Calculated properties

At the PBE0-D3(BJ) level, gaseous TaI3 shows a r_min(Ta–I), centre to ligand of 2.602 Å, a longest Ta–I distance from central atom to ligand of 2.622 Å, an intrinsic atomic orbital (IAO) charge of the central Ta atom of 0.68 e and a central-atom Ta charge from Bader charge analysis of 1.42 e.